r²SCAN+rVV10 gives KNaH2 (R-3m) a D_calc of 1.51 g cm⁻³, a ΔE vs. competing phases of 35 meV atom⁻¹ and an E_coh of 1.95 eV per atom.

r²SCAN+rVV10 predicts that Na3AlSb2 (Ibam) has a D_calc of 3.41 g cm⁻³, a ΔE vs. competing phases of 0 meV atom⁻¹ and an E_coh of 2.61 eV per atom.

r²SCAN gives CaB2C2 (No. 60) a D_calc of 2.54 g cm⁻³, a ΔE vs. competing phases of 55 meV atom⁻¹ and an E_coh of 6.32 eV per atom.

r²SCAN+rVV10 gives WTeO5 (P21) (no spin) a D_calc of 6.35 g cm⁻³ and an E_coh of 5.38 eV per atom.

r²SCAN+rVV10 gives AcGeBi (No. 63) a D_calc of 9.18 g cm⁻³, a ΔE vs. competing phases of 48 meV atom⁻¹, an E_coh of 4.29 eV per atom and a DOS at E_F of 0.25 per eV per atom.

r²SCAN gives SnNbHTe (R3m) a D_calc of 6.92 g cm⁻³, an E_coh of 3.76 eV per atom and a DOS at E_F of 0.306 per eV per atom.

r²SCAN predicts that YbY2Th2 (No. 166) has a D_calc of 8.19 g cm⁻³, a ΔE vs. competing phases of 25 meV atom⁻¹, an E_coh of 4.41 eV per atom and a DOS at E_F of 1.16 per eV per atom.

r²SCAN gives BaSnO2 (No. 15) a D_calc of 6.23 g cm⁻³, a ΔE vs. competing phases of 148 meV atom⁻¹ and an E_coh of 4.88 eV per atom.

r²SCAN+rVV10 gives CsAu2Bi (P4/nmm) a D_calc of 8.95 g cm⁻³, a ΔE vs. competing phases of 122 meV atom⁻¹ and an E_coh of 2.94 eV per atom.

r²SCAN+rVV10 gives Cs2SiP2 (Ibam) a D_calc of 3.65 g cm⁻³, a ΔE vs. competing phases of -110 meV atom⁻¹ and an E_coh of 3.34 eV per atom.

r²SCAN gives CdZrF6 (No. 225) a D_calc of 3.48 g cm⁻³, a ΔE vs. competing phases of 37 meV atom⁻¹ and an E_coh of 4.94 eV per atom.

r²SCAN predicts that LuAlF6 (P312) has a D_calc of 5.23 g cm⁻³, a ΔE vs. competing phases of 47 meV atom⁻¹ and an E_coh of 5.73 eV per atom.

r²SCAN predicts that NaF3 (No. 166) has a D_calc of 2.19 g cm⁻³, a ΔE vs. competing phases of 39 meV atom⁻¹ and an E_coh of 2.39 eV per atom.

r²SCAN predicts that MnRh2H (No. 119) has a D_calc of 9.73 g cm⁻³, a ΔE vs. competing phases of 54 meV atom⁻¹, an E_coh of 4.29 eV per atom and a DOS at E_F of 0.60 per eV per atom.

r²SCAN predicts that TiVH3 (No. 25) has a D_calc of 4.39 g cm⁻³, an E_coh of 3.64 eV per atom and a DOS at E_F of 0.177 per eV per atom.

r²SCAN predicts that Mg3ZnAl3Si2 (No. 189) has a D_calc of 2.92 g cm⁻³, a ΔE vs. competing phases of 41 meV atom⁻¹, an E_coh of 3.04 eV per atom and a DOS at E_F of 0.22 per eV per atom.